Al2C [P21/c] was studied in r2SCAN, where its enthalpy of formation equals -0.12 eV atom⁻¹. Ti2FeCo2Sb3 [P3m1] was studied in r2SCAN, where its enthalpy of formation equals -0.34 eV atom⁻¹. TiMoCo2Ge2 [P-4m2] was studied in r2SCAN+rVV10 (remark: with a line 81% as strong at 298 cm⁻¹), where its wavenumber of the strongest IR band equals 288 1/cm. Within r2SCAN, ScMg2Si2 [P21/c] is found to have an enthalpy of formation of -0.36 eV atom⁻¹. BaRu2O6 [P-31m] was studied in r2SCAN, where its B0 equals 100 GPa. Fe4Rh3Pd [P4/mmm] was studied in r2SCAN, where its modulus of elasticity in shear equals 55 GPa and its modulus of elasticity equals 152 GPa. CoGaSb2 [P-1] was studied in r2SCAN+rVV10, where its density ρ equals 7.27 g/cm3, its formation energy with respect to competing phases equals 236 meV atom⁻¹, its E_coh equals 3.35 eV atom⁻¹ and its DOS at the Fermi level equals 0.41 per eV per atom. MnAl(AsO4)2 [P21212] was studied in HSE06, where its atomic volume equals 15.9 Å3/atom. Within r2SCAN, Ru2Cu4Si [C2/m] is found to have an enthalpy of formation of -0.13 eV atom⁻¹. Within r2SCAN, CaNi3Se4 [P2/m] is found to have a maximum local magnetic moment of 1.28 μ_B and a saturation magnetization of 0.00 T. Within r2SCAN, MnPd5 [P6/mmm] is found to have a maximum local magnetic moment of 4.58 μ_B, a saturation magnetization of 0.63 T, a magnitude of the spin polarization at the Fermi level of 1 % and a ferromagnetic stabilization energy relative to the lowest competing magnetic order of 5 meV per magnetic atom. Within r2SCAN+rVV10, TiVCl4 [P2/c] is found to have an enthalpy of formation of -1.82 eV atom⁻¹.